DFT results

crystal & space group & functional & energy of mixing from Cu2CdSiS4 and Cu2CdSiTe4 in the Pmn21 structure [meV/atom] \\
\hline
Cu₄Cd₂Si₂Te₅S₃ & #1 & DFT (r2SCAN) & 45.08 \\
Cu4Cd2Si2Te3S5 & Pm & hybrid DFT (HSE06) & 56.65 \\
Cu₂CdSiTe₃S & #7 & DFT (PBEsol) & 22.34 \\